Crystal & Space group & Case & Functional & Result \\
\hline
Ga2Al2N3P & Pm & - & PET-OMAD-S (machine-learned potential) & wavenumber of the lowest-lying optical phonon at the Brillouin zone centre (negative if imaginary) 114.5 cm-1 \\
monoclinic NbTa7C2N2 & Pm, No. 6 & -3.6% biaxial strain parallel to (010) & MACE-MPA-0 (machine-learned potential) & strain energy 61.30 meV/atom; direction-averaged in-plane stress σip (positive for tension) -21.42 GPa \\
trigonal Sc3YIn4N8 & P3m1, No. 156 & - & r2SCAN & direction-averaged hole mass mh (harmonic mean) 1.985 m0 \\
triclinic FeMn2Sc3O9 & P-1, No. 2 & - & r2SCAN & largest on-site spin moment 4.110 μ_B \\
orthorhombic Al2Se2ClBr & Pmm2, No. 25 & +1.2% biaxial strain parallel to (001) & PBE+D3(BJ) & maximum first-shell bond length around aluminum 2.624 Å; strain along the (001) plane normal -0.740 % \\
TiO2(B) & - & - & PBE & total-energy difference E − E_Pnma -17.14 meV/atom \\
cubic Ni16Mn6Ge7 & Fm-3m, No. 225 & - & PBE & formation energy from the elements -0.21 eV atom⁻¹ \\
tetragonal GaSc3N4 & P4/mmm, No. 123 & - & PBE0+D3(BJ)-ATM & calculated bandgap energy 1.94 eV \\